{"compound": "tetragonal PbGeTe₄", "space_group": "I422", "method": "hybrid DFT (HSE06)", "remark": "doubtful: the cell and its end members may not have kept one structure", "mixing energy relative to PbTe₂ and GeTe₂ in the I4/mcm structure [meV/atom]": 32.25}